First-principles data

## gas-phase O⁻ elimination from SeO(OH)$_{2}$⁻ (a complex of weakly interacting fragments) to form Se(OH)$_{2}$
ωB97M-V//ωB97X-D3(BJ) results
remark: not checked against measurements
dissociation energy at 0 K: 4.36 eV

## magnesium oxide (MgO), carbon incorporated on the oxygen sublattice, charge +1, spin 3/2, about Oh symmetry, nucleus: Mg with 5 O at 1.98 to 2.10 Å and 1 C at 2.25 Å, 2.25 Å from the atom with the most spin, mean of 6 alike
hybrid DFT (HSE06) results
remark: the isotropic part lacks core polarization
isotropic ²⁵Mg hyperfine coupling a: -1.00 MHz
axial ²⁵Mg hyperfine coupling b (A∥ = a + 2b): -0.78 MHz

## amorphous InGaZnO4 (cooled at 270 K/ps), In atom (bonded to 5 O; 3.22 Å from the defect) at an O vacancy holding one H (charge -1; as H on metal; the missing O was bonded to 2 In and 1 Ga; nearest metals Zn at 1.5 Å, In at 1.9 Å, Zn at 2.1 Å, Zn at 2.6 Å and Ga at 3.0 Å)
LAK on r²SCAN geometries results
remark: such values missed their lab check, which had only other elements; a learned potential made the glass; metals trap two of the electrons, and in HSE06 such forms are almost never as stable as charge +1; includes a lasting rearrangement of the glass
quadrupole coupling C_Q of ¹¹⁵In: 171 MHz

## Si in place of Zr at the 180° domain wall on (010) in polar orthorhombic (Pca21) ZrO2, with the tetragonal pattern kept and the polar layers in register, charge 0, defect at (0, 0, 0) of the non-polar parent's cell, one defect per 54 Å² of wall, wall moving with oxygen staying in its cation tetrahedron
HSE06 on r²SCAN+rVV10 geometries results
remark: not checked against measurements; the defect partly reverses its neighbours; the wall slides freely from some places
highest overall climb for the wall to pass the defect (easier direction): 0.837 eV
highest overall climb for the wall to pass the defect (harder direction): 0.839 eV

## vapor-phase elimination of atomic Cl from NF$_{2}$Cl to give NF$_{2}$
B2GP-PLYP-D3(BJ)//ωB97X-D3(BJ) results
remark: not checked against measurements
bond dissociation energy at 0 K: 1.32 eV

## zinc-blende GaAs (F-43m), interstitial Ag
HSE06 + a hydrogenic model with r²SCAN's band mass results
remark: a lower state may be missing; spin-orbit coupling matters here, and is left out; less sure for a partly filled d or f shell; this method missed its lab check
transition level above valence band (+1/0): 1.36 eV
transition level below conduction band (+1/0): 0.00 eV

## indium nitride (InN), magnesium incorporated on the indium sublattice, defect charge -1, concentration 1e20 cm⁻³, carrier-phonon scattering not included
HSE06 (partly with r²SCAN force constants) + T-matrix and Boltzmann transport results
remark: the same calculation in r2SCAN missed its lab check on dopants that give free carriers; the defect's scattering is probably a little low
lattice thermal conductivity at 300 K (perpendicular to c): 72.9 W/(m K)
lattice thermal conductivity at 300 K (along c): 76.3 W/(m K)

## dried amorphous SiO$_{2}$ surface with strained, exposed Si and a free OH density of 1.4 nm⁻², Si atom (in C6H16NSi; bonded to 2 H and N, and to O of the surface) of reacted SiH3(NiPr2) (split into C6H16NSi (on O) and H (on Si)), areal coverage of 0.69 per square nanometer
HSE06 ΔSCF on r²SCAN+rVV10 geometries results
remark: its lab check passed, but had no case like this; one small patch, and a learned potential made the glass; the surface is metastable, as it has a lower form; other products may be lower
core-level Si 2p3/2 binding energy (from the vacuum level of the adsorbate-free surface, calibrated to one measured line): 106.89 eV
core-level Si 2p3/2 binding-energy shift (relative to the substrate's own line): -1.96 eV

## surface reaction (CH$_{3}$)$_{3}$CNH$_{2}$_ads → (CH$_{3}$)$_{3}$CNH_ads + H_ads on single-crystal Mo(321)
harmonic transition-state theory on r²SCAN+rVV10//rev-vdW-DF2 results
remark: the same calculation in rev-vdW-DF2 missed its lab check on barriers
log10 of the forward rate constant in s⁻¹ (200 °C): 7.2
log10 of the forward rate constant in s⁻¹ (300 °C): 8.3
log10 of the forward rate constant in s⁻¹ (400 °C): 9.1
log10 of the backward rate constant in s⁻¹ (300 °C, per site at unit coverages): -4.7
log10 of the reaction probability per collision from the gas (300 °C): 0.0

## unsupported 5-cation-layer (111) slab cleaved from ferroelectric o-HfO$_{2}$ (Pca21), polar axis ∥ c, surface O-to-F exchange (2 F per O) at a coverage of 2 exchanged O per 45 Å² on each face
r²SCAN+rVV10 results
remark: not checked against measurements; it may have no barrier to the lower form; only metastable
change from the bulk in the spacing between cation layers 1 and 2 (counted from the polarization's positive face): 4.7 %
change from the bulk in the spacing between cation layers 2 and 3 (counted from the polarization's positive face): 0.6 %
change from the bulk in the spacing between cation layers 3 and 4 (counted from the polarization's positive face): 0.9 %
change from the bulk in the spacing between cation layers 4 and 5 (counted from the polarization's positive face): 1.3 %

## an isolated pair of neutral He and Rb atoms, lowest electronic state found, the interaction energy over the bare nuclei's repulsion
scalar-relativistic r²SCAN results
remark: not checked against measurements
screening function (2.2 Å apart): 0.000987
screening function (2.4 Å apart): 0.000630
screening function (2.6 Å apart): 0.000444
screening function (2.8 Å apart): 0.000342
screening function (3 Å apart): 0.000279
screening function (3.25 Å apart): 0.000224

## gas-phase reaction MoCl2(OiPr)3 → MoCl(OiPr)3 + Cl
r²SCAN-D4//PBE0-D3(BJ) results
bond dissociation enthalpy at 298 K: 315.0 kJ/mol